Calculated properties

Crystal, Symmetry, Functional, Remark, Energy of mixing from MgGa2Te4 and MgGa2Se4 in the I-4 structure [meV/atom]
triclinic Ga2MgTeSe3, "P1, no. 1", HSE06 hybrid DFT, doubtful: it includes the strain energy of another functional's geometry, 9.194